1. Ti7W6O30 (space group P3, no. 143): vdW-DF3-opt1 electronic density of states near the Fermi level (within about 0.4 eV) 0.285 states/eV per atom
2. Co5Al3 (space group Cmmm, no. 65): PBEsol electronic density of states near the Fermi level (within about 0.2 eV) 1.067 states/eV per atom, spin polarization near EF -43.27 %, maximum site-projected spin moment 1.568 μ_B, magnetocrystalline anisotropy energy (positive for an easy axis) 0.026 meV per atom, MAE per unit volume (positive for easy-axis anisotropy) 0.375 MJ/m³, orbital magnetic moment of the most magnetic element 0.039 μ_B
3. LuScH4F2 (space group I4/mmm, no. 139), in the unit cell of LuAlH4F2: HSE06 average distance from each atom to its closest neighbor 1.862 Å, ⟨d⟩ from the Sc site to its 6 NNs 1.857 Å
4. Np2Rh2Al (space group P4/mbm, no. 127): PBEsol electronic density of states near the Fermi level (within about 0.2 eV) 2.429 states/eV per atom, spin polarization near EF 71.40 %, G_Hill 29.97 GPa, Young's modulus E in the Hill approximation 83.65 GPa, elastic constant C11 158.7 GPa, elastic constant C12 107.6 GPa
5. Sc2Rh4ZnIn (space group R-3m, no. 166): MS-B86bl (remark: doubtful: it includes the strain energy of another functional's geometry) enthalpy of formation -0.80 eV per atom
6. C28H30O2S2 (space group P-1, no. 2): LDA calculated band-gap energy 0.60 eV
7. Sr2AlNbO6 (space group Fm-3m), -3% biaxial strain in the (001) plane: r2SCAN energy relative to the unstrained structure 25.84 meV per atom, average in-plane normal stress (+ tensile, − compressive) -12.40 GPa
8. Xe (space group P63/mmc, no. 194), pressure: 6 GPa: GLLB-SC electron band mass 0.49 m_e
9. Nb4ZrFe5 (space group P4/mmm, no. 123), pressure: 6 GPa: optB88-vdW electronic density of states near the Fermi level (within about 0.2 eV) 0.906 states/eV per atom, spin polarization near EF 63.38 %, maximum site-projected spin moment 1.149 μ_B
10. HfZrPt2AlBi (space group I-4, no. 82), under uniaxial strain of +1% in the [001] direction: PBEsol electron band mass 0.67 m_e
11. PbMg2ZnTe4 (space group Pmm2, no. 25): DD-PBE0 calculated band-gap energy 1.66 eV
12. Ta3Mn2Pd (space group P4/mmm, no. 123): MACE-MPA-0 (machine-learned potential) enthalpy of formation -0.25 eV per atom
13. KRbCd2Rh2Cl12 (space group C2): PET-OMat-S (machine-learned potential) G_Hill 7.41 GPa, Young's modulus E in the Hill approximation 19.45 GPa, Poisson's ratio (Voigt–Reuss–Hill average) 0.313, isotropic aggregate VP 3.000 km s⁻¹, vt (polycrystal) 1.565 km s⁻¹, elastic Debye temperature θD 167.9 K
14. NdSF (space group P4/nmm): LDA (VWN) calculated band-gap energy 0.00 eV; vs experiment: optical gap 2.6 eV (tetragonal, PbFCl type, diffuse reflectance)
15. TiCrAs2 (space group Pmc21, no. 26): HSE06 (remark: doubtful: it includes the strain energy of another functional's geometry) enthalpy of formation -0.67 eV per atom
16. MoP (space group P63/mmc, no. 194), (0001) in-plane biaxial strain of -2%: PET-OMat-S (machine-learned potential) wavenumber of the lowest-lying optical phonon at the Brillouin zone centre (negative if imaginary) 163.6 cm^-1
17. SrNiCuSi (space group R3m, no. 160): r2SCAN enthalpy of formation -0.41 eV per atom
18. NaCl-type YTe: AM05 electronic density of states near the Fermi level (within about 0.2 eV) 0.600 states/eV per atom, Fermi velocity averaged over the Fermi surface 7.616 10⁵ m/s
19. spinel Ni2GeO4, pressure: 5 GPa: WC V/N 9.7 Å³ per atom
20. Ti2CoCuAl4 (space group R-3m, no. 166): vdW-DF-cx electronic density of states near the Fermi level (within about 0.2 eV) 0.857 states/eV per atom
21. ordered Ti2Sn0.5Si0.5C (space group P-6m2, no. 187), +1% [11-20] uniaxial strain, lateral dimensions fixed: HSE06 calculated band-gap energy 0.00 eV
22. Ba2Sc2O5 (space group P4/mmm, no. 123), pressure: 3 GPa: LDA calculated band-gap energy 1.51 eV
23. Na2Li2TiS2O2 (space group C2/m, no. 12): PBEsol optical absorption threshold at 10 per micron 1.861 eV, power reflection coefficient at 589 nm 28.00 %, refractive index at 589 nm 2.940, extinction coefficient κ (λ = 589 nm) 0.900, refractive index at 193 nm 1.942, extinction coefficient κ (λ = 193 nm) 0.968
24. MgLaNi2Al2 (space group P-3m1, no. 164): HSE06 electronic density of states near the Fermi level (within about 0.2 eV) 0.453 states/eV per atom
25. CaCoNiPb2 (space group P42/mmc, no. 131): MACE-MPA-0 (machine-learned potential) enthalpy of formation 0.06 eV per atom
26. MnIrZn4 (space group Immm): r2SCAN (remark: not the ground state) B0 147 GPa
27. NbW (space group Amm2, no. 38), under uniaxial strain of +0.8% in the [001] direction: MACE-MPA-0 (machine-learned potential) V/N 17.1 Å³ per atom
28. ScTiCu4Ga2 (space group P4/mmm, no. 123): LDA (VWN) electronic density of states near the Fermi level (within about 0.2 eV) 0.738 states/eV per atom
29. ordered Cd0.8Hg0.2S0.2Te0.8 (space group R3m, no. 160): GW (G0W0 from r²SCAN) calculated band-gap energy 0.66 eV
30. ordered CdAl1.5Ga0.5Te4 (space group C2, no. 5): PBEsol calculated min. direct gap 1.475 eV
31. Fe3B (space group Pnma, no. 62), under uniaxial strain of +0.5% in the [001] direction: MACE-MPA-0 (machine-learned potential) V/N 9.8 Å³ per atom
32. Y2Ni2O7 (space group Fd-3m): PET-OMAD-S (machine-learned potential) G_Hill 101.3 GPa, Young's modulus E in the Hill approximation 260.3 GPa, elastic constant C11 320.6 GPa, elastic constant C12 141.8 GPa, elastic constant C44 110.1 GPa, Poisson's ratio (Voigt–Reuss–Hill average) 0.285